Simulation summary

compound; space group; functional; me* (DOS) [m₀]; conduction band effective density of states Nc at 300 K [per cm³]; energy difference between the first and second conduction bands [eV]; hole effective mass mh* [m₀]; m*_DOS,h [m₀]; 300 K effective density of valence-band states NV [per cm³]
Hg2Cd2ZnTe5; I-4m2; r2SCAN+rVV10; 0.051; 2.9e+17; 1.60; 0.49; 1.1; 2.7e+19